Relaxed structures from a DFT study of Ir on Ga's site in GaP (F-43m)

They can include metastable forms, forms that only their symmetry keeps from distorting, and reference structures, such as a clean host or a free molecule. Many lattices were held, and may come from another functional. Learned potentials proposed many of the starting structures, and made any amorphous part.

A supercell with the defect (107 Ga, 1 Ir and 108 P atoms, charge +2), relaxed in r2SCAN:
216
Lattice="0 0 16.3558 0 16.3559 0 -16.3559 0 0" pbc="T T T"
Ga -10.887 0 0.001
Ga -5.471 0 0
Ga -8.178 2.728 0
Ga -2.732 2.732 0.042
Ga -5.446 5.446 0.005
Ga 0 5.471 0
Ga -13.628 8.179 0
Ga -2.728 8.178 0
Ga -10.908 10.908 0.006
Ga 0 10.887 0
Ga -13.622 13.623 0.037
Ga -8.179 13.628 0
Ir -16.346 16.346 0.01
P -15.045 1.323 1.31
P -1.323 15.044 1.311
P -9.537 1.364 1.364
P -4.104 1.363 1.363
P -12.278 4.078 1.368
P -6.817 4.09 1.362
P -1.363 4.104 1.363
P -14.992 6.82 1.364
P -9.546 6.811 1.363
P -4.09 6.817 1.362
P -12.267 9.541 1.362
P -6.811 9.546 1.363
P -1.364 9.537 1.364
P -14.994 12.255 1.362
P -9.541 12.267 1.362
P -4.078 12.278 1.368
P -12.255 14.994 1.362
P -6.82 14.992 1.364
Ga -8.179 0 2.728
Ga -2.74 0.041 2.737
Ga -10.901 2.723 2.724
Ga -5.465 2.738 2.737
Ga -0.042 2.739 2.737
Ga -13.633 5.457 2.723
Ga -8.179 5.453 2.727
Ga -2.738 5.465 2.737
Ga -10.903 8.178 2.727
Ga -5.454 8.179 2.727
Ga 0 8.179 2.728
Ga -13.62 10.894 2.736
Ga -8.178 10.903 2.727
Ga -2.723 10.901 2.724
Ga -16.319 13.622 2.734
Ga -10.894 13.62 2.736
Ga -5.457 13.632 2.723
Ga -13.623 16.319 2.733
P -12.28 1.367 4.075
P -6.817 1.362 4.09
P -1.362 1.362 4.103
P -14.988 4.078 4.077
P -9.544 4.088 4.088
P -4.091 4.091 4.091
P -12.268 6.813 4.088
P -6.816 6.816 4.089
P -1.362 6.817 4.09
P -14.994 9.541 4.089
P -9.54 9.54 4.089
P -4.088 9.544 4.088
P -12.265 12.266 4.09
P -6.814 12.268 4.088
P -1.367 12.28 4.076
P -14.994 14.994 4.101
P -9.541 14.994 4.089
P -4.078 14.988 4.078
Ga -5.449 0.008 5.448
Ga -0.008 5.448 5.448
Ga -16.35 10.908 5.448
Ga -10.908 16.35 5.447
Ga 0 0 5.468
Ga -13.632 2.723 5.455
Ga -8.18 2.727 5.454
Ga -2.737 2.737 5.464
Ga -10.904 5.453 5.452
Ga -5.456 5.456 5.456
Ga -13.629 8.178 5.453
Ga -8.178 8.178 5.453
Ga -2.727 8.18 5.454
Ga -10.901 10.901 5.455
Ga -5.453 10.904 5.452
Ga -13.62 13.62 5.462
Ga -8.178 13.629 5.453
Ga -2.723 13.632 5.455
P -14.992 1.364 6.818
P -9.546 1.361 6.81
P -4.09 1.362 6.816
P -12.268 4.088 6.812
P -6.816 4.088 6.816
P -1.362 4.09 6.816
P -14.993 6.811 6.81
P -9.541 6.814 6.815
P -4.088 6.816 6.816
P -12.267 9.54 6.816
P -6.815 9.541 6.815
P -1.361 9.546 6.81
P -14.994 12.267 6.815
P -9.54 12.267 6.816
P -4.088 12.268 6.812
P -12.267 14.994 6.815
P -6.811 14.993 6.81
P -1.364 14.992 6.818
Ga -13.628 0 8.177
Ga -8.178 0.003 8.178
Ga -2.728 0 8.177
Ga -10.902 2.727 8.176
Ga -5.454 2.727 8.18
Ga 0 2.728 8.178
Ga -13.629 5.453 8.177
Ga -8.178 5.454 8.178
Ga -2.727 5.454 8.18
Ga -10.903 8.178 8.177
Ga -5.454 8.178 8.178
Ga -0.003 8.177 8.178
Ga -13.629 10.903 8.178
Ga -8.179 10.903 8.178
Ga -2.728 10.902 8.176
Ga -10.903 13.629 8.178
Ga -5.454 13.629 8.176
Ga 0 13.628 8.177
P -12.266 1.362 9.539
P -6.809 1.361 9.547
P -1.364 1.364 9.537
P -14.994 4.09 9.539
P -9.54 4.088 9.54
P -4.087 4.087 9.545
P -12.267 6.816 9.54
P -6.814 6.814 9.542
P -1.361 6.809 9.547
P -14.993 9.546 9.545
P -9.542 9.541 9.541
P -4.088 9.54 9.54
P -12.268 12.268 9.542
P -6.816 12.267 9.54
P -1.362 12.266 9.539
P -14.992 14.992 9.536
P -9.546 14.993 9.545
P -4.09 14.994 9.539
Ga -10.908 0.008 10.907
Ga 0 0 10.885
Ga -13.619 2.738 10.89
Ga -8.176 2.727 10.902
Ga -2.723 2.723 10.902
Ga -16.351 5.446 10.91
Ga -10.9 5.456 10.9
Ga -5.452 5.452 10.904
Ga -13.629 8.179 10.902
Ga -8.178 8.178 10.902
Ga -2.727 8.175 10.902
Ga -10.904 10.904 10.903
Ga -5.456 10.9 10.9
Ga -0.008 10.908 10.907
Ga -13.632 13.632 10.899
Ga -8.179 13.629 10.902
Ga -2.738 13.619 10.89
Ga -5.446 16.351 10.91
P -14.992 1.363 12.251
P -9.539 1.362 12.266
P -4.072 1.365 12.283
P -12.265 4.091 12.265
P -6.811 4.087 12.269
P -1.365 4.072 12.284
P -14.994 6.817 12.266
P -9.54 6.816 12.268
P -4.087 6.811 12.269
P -12.268 9.544 12.268
P -6.816 9.54 12.268
P -1.362 9.54 12.266
P -14.988 12.279 12.278
P -9.544 12.268 12.268
P -4.091 12.265 12.265
P -12.278 14.988 12.278
P -6.817 14.994 12.266
P -1.363 14.992 12.251
Ga -13.618 0.042 13.616
Ga -8.178 0 13.628
Ga -16.313 2.732 13.624
Ga -10.892 2.737 13.618
Ga -5.453 2.723 13.633
Ga -13.619 5.466 13.618
Ga -8.175 5.454 13.628
Ga -2.723 5.453 13.633
Ga -10.902 8.18 13.628
Ga -5.453 8.175 13.628
Ga 0 8.178 13.628
Ga -13.632 10.901 13.633
Ga -8.18 10.902 13.628
Ga -2.737 10.892 13.618
Ga -10.901 13.632 13.633
Ga -5.466 13.619 13.618
Ga -0.042 13.619 13.616
Ga -2.732 16.313 13.623
P -12.252 1.363 14.993
P -6.819 1.364 14.992
P -14.992 4.104 14.993
P -9.54 4.09 14.994
P -4.072 4.072 14.991
P -12.266 6.817 14.994
P -6.809 6.809 14.995
P -1.364 6.819 14.992
P -14.992 9.537 14.992
P -9.546 9.546 14.995
P -4.09 9.54 14.994
P -12.28 12.28 14.989
P -6.817 12.266 14.994
P -1.363 12.253 14.993
P -15.045 15.045 15.032
P -9.538 14.992 14.992
P -4.104 14.993 14.993
P -1.299 1.299 15.056
Ga -13.618 2.74 16.314
Ga -10.908 5.449 16.348
Ga -5.449 10.908 16.348
Ga -2.74 13.619 16.314
Ga -8.177 8.177 16.353
